DFT results

α-K2Te2 / r²SCAN+rVV10 / VB1–VB2 splitting: 0.00 eV
C3H7O5P (P21/c) / r²SCAN+rVV10 / VB1–VB2 splitting: 0.00 eV
TlTi2(PO4)3 (R-3c) / r2SCAN meta-GGA / VB1–VB2 splitting: 0.04 eV
Bi(SeO3)Cl (P212121) / r2SCAN meta-GGA / VB1–VB2 splitting: 0.00 eV
Sm2DyYN4 (P2/m) / r2SCAN meta-GGA / VB1–VB2 splitting: 0.00 eV
K2TlLaF8 (P2/m) / r2SCAN meta-GGA / VB1–VB2 splitting: 0.05 eV
LiInGa2F8 (P-3) / r2SCAN meta-GGA / VB1–VB2 splitting: 2.56 eV
SrYCuSe3 (Cmcm) / r2SCAN meta-GGA / VB1–VB2 splitting: 0.00 eV
AgBiSnTe3 (P21/m) / r²SCAN+rVV10 / VB1–VB2 splitting: 0.07 eV
Cs2ThF6 (Immm) / r2SCAN meta-GGA / VB1–VB2 splitting: 0.01 eV
K3NaAg2Sb2 (Pm) / r²SCAN+rVV10 / VB1–VB2 splitting: 0.22 eV
Na3GaP2 (Ibam) / r2SCAN meta-GGA / VB1–VB2 splitting: 0.01 eV
CuInHfSe4 (Imma) / r2SCAN meta-GGA / VB1–VB2 splitting: 0.00 eV
Ca6InN5 (P63/mcm) / r2SCAN meta-GGA / VB1–VB2 splitting: 0.00 eV
Rb3LaSm2S6 (C2/m) / r²SCAN+rVV10 / VB1–VB2 splitting: 0.00 eV
Ba3ZrS5 (I4/mcm) / r²SCAN+rVV10 / VB1–VB2 splitting: 0.10 eV
C4H4Al2Br6N2 (P21/c) / r²SCAN+rVV10 / VB1–VB2 splitting: 0.00 eV
α-MgH2 / r2SCAN meta-GGA / VB1–VB2 splitting: 0.75 eV
BaAg2GeSe3S (P1) / r²SCAN+rVV10 / VB1–VB2 splitting: 1.59 eV
Sr2MgTe3 (Pnma) / r²SCAN+rVV10 / VB1–VB2 splitting: 0.00 eV
Cs3Na3PbBr8 (R-3m) / r²SCAN+rVV10 / VB1–VB2 splitting: 0.63 eV
Cs4AgAuP2 (C2/m) / r²SCAN+rVV10 / VB1–VB2 splitting: 0.66 eV
KYSiS4 (P21) / r2SCAN meta-GGA / VB1–VB2 splitting: 0.01 eV
Sr5Ti2N6 (C2/c) / r2SCAN meta-GGA / VB1–VB2 splitting: 0.00 eV
MgInSb (Pnma) / r²SCAN+rVV10 / VB1–VB2 splitting: 0.06 eV
astrakhanite-type Na2Cd(SO4)2·4H2O / r2SCAN meta-GGA / VB1–VB2 splitting: 0.00 eV
C17H16ClN2O2P (P-1) / r²SCAN+rVV10 / VB1–VB2 splitting: 0.15 eV
Ba2(C3O3N3)(OCN) (P-1) / r2SCAN meta-GGA / VB1–VB2 splitting: 0.07 eV
Ag2ZnI4 (I-42m) / r²SCAN+rVV10 / VB1–VB2 splitting: 0.00 eV
ScOF (Pbca) / r2SCAN meta-GGA / VB1–VB2 splitting: 0.00 eV
Ba5As2OS (Cmc21) / r²SCAN+rVV10 / VB1–VB2 splitting: 0.17 eV
Hg3GeTe2F6 (P-3m1) / r²SCAN+rVV10 / VB1–VB2 splitting: 0.08 eV